Calculated properties

With r2SCAN, we obtain for LuMnC2 (space group Pnma) a modulus of elasticity in shear of 97.2 GPa and a Young's modulus of 244 GPa.
Calculations on Hg3Ga2Te5Br2 (space group C2, #5) with r2SCAN with spin-orbit coupling yield a CB-edge spin splitting Δc from r2SCAN of 7 meV, a Rashba coupling strength αR at the bottom of the conduction band in r2SCAN of 0.34 eV Å, a r²SCAN single-axis weight of the spin polarisation at the bottom of the conduction band of 64 %, an overall weight of one spin axis in the CB-edge spin texture with the r2SCAN meta-GGA of 64 % and a valley splitting at the valence band maximum (r2SCAN) of 0.000 meV.
With r2SCAN, we obtain for Pt5InAs (space group P4/mmm) a net magnetic moment μ of 0.0 μ_B/atom.
With r2SCAN+rVV10, we obtain for LiMg3Pt2 (space group Pn-3m, #224) a solar absorptance αs (flat surface) of 33 % and a mean absorption cross section per unit volume of a small sphere in water at wavelengths from 400 to 700 nm of 22.3 μm² per μm³.
Calculations on NaSCN (space group Pmn21, #31) with r2SCAN, of the electrons alone, at long wavelengths yield a refractive index (RI) of 1.658 and a n_max − n_min of 0.263.
With r2SCAN, we obtain for Tl4BS3Br (space group Cm, #8) a ΔHf of -0.6 eV per atom.
Calculations on Tl2ZnI4 (space group P21, #4) with r2SCAN yield a ΔHf of -0.8 eV per atom.
Calculations on Cs2AgYF6 (space group Fm-3m, #225) with r2SCAN yield an electronic part of the relative permittivity at the r²SCAN level of 2.35.
With rev-vdW-DF2, we obtain for Hg3SiF6 (space group C2/m) a net magnetic moment μ of 0.0 μ_B/atom.
With r2SCAN, we obtain for La7Al (space group P4/mmm, #123) an average volume per atom of 34 Å3/atom.
Calculations on SnS (space group R3) with r2SCAN yield a ΔHf of -0.5 eV per atom. Experiment gives SnS (Pnma) a formation enthalpy of -100 kJ/mol (298 K).
Calculations on SrAlSiH (space group P3m1) (temperature: 600, doping: 20) with r2SCAN yield an n-type S²σ along the optimal axis normalised to the polycrystalline value of 1.33.